{"formula": "aqueous [Cu(H2PO4)(H2O)3]", "case": "roughly tetrahedral, singlet, ligand bound by 1 phosphoryl O, protonated at phosphoryl O ×2; ligand, in any protonation state: phosphate", "xc": "ωB97M-V/SMD//B3LYP-D4 with no outer waters", "Wiberg bond order from Cu to the ligand's phosphoryl O": 0.17, "lowest Cu–OH2 Wiberg bond index": 0.06, "largest Wiberg index between copper and any aqua ligand": 0.15}